Computed values

V2RhC (20-21) surface [P63/mmc] by r²SCAN => surface formation energy 2.5 J m⁻²
AgIn3As2S2 [P-4m2], (001) surface by r²SCAN+rVV10 => surface formation energy 0.4 J m⁻²
BaSiP2 (102) surface [I-42d] by r²SCAN => surface formation energy 0.7 J m⁻²
ZnFeRhO4 (001) surface [Imma] by r²SCAN+U => surface formation energy 1.4 J m⁻²
HfWO4 [P2/c], (111) surface by r²SCAN (remark: perhaps lowered by a distortion) => surface formation energy 0.8 J m⁻²
La3Au3Bi4 (211) surface [I-43d] by r²SCAN => surface formation energy 0.8 J m⁻²
Co3Si [P63/mmc], (20-21) surface by r²SCAN => surface formation energy 2.0 J m⁻²
YWC2 (001) surface [Pnma] by r²SCAN => surface formation energy 1.8 J m⁻²